clean TiN(100) versus NH2/NH-terminated amorphous Si3N4 (4.3 and 4.3 nm⁻², respectively), initial uptake of bis(ethylcyclopentadienyl)ruthenium after the inhibitor butanethiol (100 Pa; a layer with a one-molecule gap in each cell wherever it stays), precursor gas at 10 Pa by transition-state theory on optB88-vdW//r²SCAN+rVV10 (no better than guessing on published processes) (remark: r2SCAN+rVV10 missed its lab check on sticking probabilities; first steps on ideal surfaces, not a film's selectivity; one patch of a glass that a learned potential made; the slab has a lower form; this approach missed its lab check on selectivity; uptake on Si3N4 is rough; uptake on TiN(100) is rough) → log₁₀ of the uptake selectivity ratio, TiN(100) over Si3N4, at 150 °C -8.9, log₁₀ of the uptake selectivity ratio, TiN(100) over Si3N4, at 250 °C -7.1, log₁₀ of the uptake selectivity ratio, TiN(100) over Si3N4, at 350 °C -5.8
amorphous In2O3, O atom (bonded to 4 In; 3.08 Å from the defect) at an O vacancy (charge 0; the missing O was bonded to 3 In; nearest metals In at 1.7 Å, In at 2.0 Å, In at 2.6 Å, In at 3.8 Å and In at 3.8 Å) by LAK on r²SCAN geometries (remark: such values missed their lab check; a learned potential made the glass; it may ionize in a larger cell) → ¹⁷O quadrupolar coupling constant C_Q -1.74 MHz
α-cristobalite SiO2(101) with 4.9 × 10¹⁴ F atoms per cm², reaction Si* + F* + CH4(g) → Si(CH3)* + HF(g) at a top Si atom (originally bonded to 3 O and 1 F), 1.63 nm² surface cell by ωB97M-V//r²SCAN+rVV10 (remark: not checked against measurements) → reaction energy for uptake of the ligand 1.35 eV
layered hexagonal GaN alloyed with La (16.7% of the cation sublattice), flat layers imposed, zero stress, one Ga40La8N48 special quasirandom structure (SQS) by DFT (r2SCAN) (remark: not checked against measurements) → unit-cell parameter a 3.430 angstrom, unit-cell edge c 5.119 angstrom
amorphous indium gallium zinc oxide with an atomic ratio of In:Ga:Zn = 1:3:6, Zn atom (bonded to 4 O; 2.79 Å from the defect) at an O vacancy holding one H (charge -1; as H on metal; the missing O was bonded to 1 In and 2 Zn; nearest metals Zn at 1.8 Å, In at 2.1 Å, Zn at 2.8 Å, Zn at 2.8 Å and Zn at 3.0 Å) by LAK on r²SCAN geometries (remark: such values missed their lab check; a learned potential made the glass; it may ionize in a larger cell; metals trap two of the electrons, and in HSE06 such forms are almost never as stable as charge +1) → ⁶⁷Zn quadrupole coupling C_Q (eQV_zz/h) 17.6 MHz
hydroxylated α-Al2O3(0001), with 15.3 bridging OH per nm², ordered monolayer of the silanetriol C18H40O3Si (O-H* + R-Si(OH)3 → O-Si(OH)2R* + H2O, R = octadecyl), 5.11 molecules per nm², 1 per cell by r²SCAN+rVV10 on rev-vdW-DF2 geometries (remark: not checked against measurements; the silanes aren't cross-linked) → monolayer formation energy per molecule from the uncoated substrate and the vapor (negative values favorable) -1.35 eV
gas-phase dissociative electron attachment e⁻ + GaMe2(AsH3) → GaMe(AsH3) + CH3⁻ by B2GP-PLYP-D3(BJ)//ωB97X-D3(BJ) (remark: not checked against measurements) → thermodynamic threshold (T = 0 K) 1.54 eV
MoO2 on Si-terminated tetragonal MoSi2(112) by detailed balance with unit sticking on rev-vdW-DF2 (remark: this method missed its lab check on binding energies) → log10 of the thermal desorption rate constant k_des in s⁻¹ at 200 °C -45.2, log10 of the thermal desorption rate constant k_des in s⁻¹ at 300 °C -34.1, log10 of the thermal desorption rate constant k_des in s⁻¹ at 400 °C -26.4
amorphous In-Ga-Zn oxide (In:Ga:Zn = 2:3:1), In atom (bonded to 6 O at 2.03 to 2.62 Å), defect-free, quenched sample 2 by HSE06 on r²SCAN geometries (remark: such values missed their lab check, which had only other elements; a learned potential made the glass) → quadrupole coupling constant C_Q of ¹¹⁵In -274 MHz
gas-phase reaction HfI4 + HOSiH2OSiH2OH → Hf(OSiH2OSiH2OH)I3 + HI, second reactant: a molecular model of a pair of neighbouring silanols; surface modeled: silica by PBE0-D3(BJ)//ωB97X-D3(BJ) (remark: not checked against measurements; the new group bends back onto the metal, which a surface may not allow) → enthalpy change from reactants to products at 298 K -58.2 kJ/mol
the aqueous cleavage of the B-O bond of B(OH)2-OB(OH)2 (a cluster model of B2O3) by acid hydrolysis with H3O⁺, 3 further explicit waters, etchant at 1 mol/L, associative path by LC-ωPBE-D3(BJ)/SMD//B3LYP-D4 (remark: this method missed its lab check; probably too high, as the hydronium must stay beside the bond) → ΔG‡(25 °C, largest rise from reactants or any earlier minimum) 66.8 kJ/mol, log10 of the pseudo-first-order Eyring rate constant per bond in s⁻¹ at 25 °C and 1 mol/L etchant 1.1
m-HfO2, Rh at the Hf position, total spin moment of 1 μB in the 0 charge state and 0 μB in the -1 charge state by HISS (remark: the host also self-traps holes; such values missed their lab check) → vertical emission energy for recombination of a valence band hole with the defect in charge state -1 1.28 eV, Franck-Condon photoionization energy for hole release from charge 0 3.02 eV